Calculated properties

formula & system & functional & remark & ΔE (vs. R3m phase) [meV atom⁻¹] \\
\hline
4H-carborundum & started as P63mc & r2SCAN & doubtful: it includes the strain energy of another functional's geometry & 0.21 \\